First-principles data

HSE gives technetium substituting for aluminum (Tc_Al) in α-Al2O3 (charge +2, spin 1, about C1 symmetry, nucleus: O with 1 Tc at 1.85 Å and 3 Al at 1.90 to 2.12 Å, 1.85 Å from the atom with the most spin) a ¹⁷O HFC principal value Aii (lowest in magnitude) of 4.46 MHz, a ¹⁷O A-tensor eigenvalue of intermediate magnitude of 9.35 MHz, a largest-magnitude principal value of the ¹⁷O hyperfine tensor of -14.4 MHz and an A_iso^core(¹⁷O) of 2.56 MHz.

HSE predicts that a pair made of nitrogen substituting for oxygen and nitrogen substituting for oxygen (N_O–N_O) in o-HfO2 (space group Pca2_1) (charge +3, spin 1/2, on the O site with 3 Hf at a mean 2.10 Å and the O site with 4 Hf at a mean 2.18 Å, about C1 symmetry, nucleus: O with 3 Hf at 2.02 to 2.10 Å, 2.87 Å from the atom with the most spin) (remark: the electron may be partly the host's own) has a ¹⁷O HFC principal value Aii (lowest in magnitude) of -4.04 MHz, a ¹⁷O A-tensor eigenvalue of intermediate magnitude of -4.19 MHz, a largest-magnitude principal value of the ¹⁷O hyperfine tensor of -11.5 MHz and an A_iso^core(¹⁷O) of 1.76 MHz.

HSE predicts that Al on Zr's site next to Ta on Hf's site in HfZrO4 (space group Pc) (polar orthorhombic phase, Hf and Zr in alternate (001) planes, charge +1, spin 1/2, about C1 symmetry, nucleus: O with 1 Al at 1.98 Å, 1 Zr at 2.04 Å and 1 Hf at 2.15 Å, 2.43 Å from the atom with the most spin) (remark: a lower, rearranged state exists) has a ¹⁷O HFC principal value Aii (lowest in magnitude) of -3.81 MHz, a ¹⁷O A-tensor eigenvalue of intermediate magnitude of -4.26 MHz, a largest-magnitude principal value of the ¹⁷O hyperfine tensor of -64.9 MHz and an A_iso^core(¹⁷O) of 17.1 MHz.